DFT results

| crystal | symmetry | case | theory | remark | result |
|---|---|---|---|---|---|
| K₂YBiTe₄ | P2/m | - | r²SCAN | - | density 5.036 g/cm³; mean distance to the nearest neighbour 3.225 Å; lattice constant a 7.885 Å; lattice constant b 4.529 Å; lattice constant c 8.589 Å; β of the conventional cell 107.6 ° |
| ZrV₅W₂ | I4/mmm | - | r2SCAN+SOC | - | density of states within about 0.2 eV of the Fermi level 1.496 states/eV per atom |
| Ga₅P₂As₂Sb | R3m | at a pressure of 3 GPa | PBEsol | without LO-TO splitting | top optical phonon 375 cm⁻¹ |
| ordered ZnS₀.₇₅Se₀.₂₅ | Cm | - | r²SCAN | - | static permittivity 8.7 |
| Mg₂Pb₃S₃Se₂ | R-3m | - | HSE06 | - | energy of formation -0.89 eV per atom |
| Ti₂WAl₅ | Pmmm | - | PBEsol | without LO-TO splitting | top optical phonon 367 cm⁻¹ |
| Mg2Cd5Se7 | R3m | - | PBEsol+D3(BJ) | doubtful: it includes the strain energy of another functional's geometry | energy of formation -0.66 eV per atom |
| TeN₂ | Fd-3m | - | r²SCAN | - | density of states within about 0.2 eV of the Fermi level 0.379 states/eV per atom |